germanium (100) surface (2×1) whose dimers each carry one hydrogen atom and one OH group, with all the groups on the same side of the row, N atom (in C8H25HfN4; bonded to 2 C and Hf, and to Ge of the surface) of reacted Hf(NMe2)4 (turned into C8H26HfN4O (with H2O from the slab, on Ge and O)), adsorbate coverage of 0.78 per nm² | HSE06 ΔSCF on r2SCAN+rVV10 geometries (remark: its lab check passed, but had no case like this; other products may be lower) | BE(N 1s) relative to E_vac of the surface prior to adsorption (single-line experimental calibration) 403.36 eV
bixbyite diindium trioxide, substitutional zinc on the indium site complexed with fluorine at an interstitial site, lowest-energy configuration for each charge state | r2SCAN meta-GGA (remark: the pair may not be bound; not checked against measurements) | Ω_rel for q = -2 with E_F at the valence-band maximum 3.4 Å³ | V_rel (q = -2, E_F = CBM) -7.4 Å³ | biaxial strain coefficient of the defect formation energy ((001) plane, tensile positive), lowest value over all orientations, charge state -2, Fermi energy at the valence-band edge -41 meV/% | biaxial strain coefficient of the defect formation energy ((001) plane, tensile positive), highest value over all orientations, charge state -2, Fermi energy at the valence-band edge -30 meV/% | lowest slope of formation energy vs. tensile strain among defect orientations, uniaxial stress along [110], charge -2, Fermi level at the valence band maximum -35 meV/% | max. dE_f/dε over orientations (uniaxial stress ∥ [110], tensile ε > 0, q = -2, E_F = E_VBM) 15 meV/%
gallium mononitride, substitutional fluorine on the nitrogen site complexed with substitutional magnesium on the gallium site, charge 0, spin 1/2, about C1 symmetry, nucleus: F with 1 Mg at 1.99 Å and 2 Ga at 2.02 to 2.03 Å, part of the defect, 2.69 Å from the atom with the most spin | HSE06 hybrid DFT (remark: this charge is never the stable one; in a test radical the isotropic part was over 25% off the all-electron value) | a_iso(¹⁹F) 1210 MHz | axial component b of the fluorine-19 hyperfine interaction (A∥ = a_iso + 2b) 92.4 MHz
amorphous InGaZnO₄ bearing 6.9 OH groups per square nanometer, Cl atom (in Cl2Si; bonded to Si; one of 2 alike) of the adsorbed product of the step O-H* + O-SiCl3* → (O)2SiCl2* + HCl (earlier: SiCl4 binds at O-H and loses Cl as HCl), adsorbate coverage of 0.86 per nm² | r2SCAN ΔSCF on r2SCAN+rVV10 geometries (remark: not checked against measurements; one small patch, and a learned potential made the glass; the surface is metastable, as it has a lower form; the product may have lower forms) | Cl 2p3/2 binding energy minus that of Cl bonded to Si in gaseous SiCl₄ -1.88 eV | initial-state term of ΔE_B(Cl 2p3/2) relative to Cl attached to Si in SiCl₄ gas -1.06 eV | final-state relaxation contribution to the Cl 2p3/2 chemical shift from chlorine bonded to silicon in the free SiCl₄ molecule -0.82 eV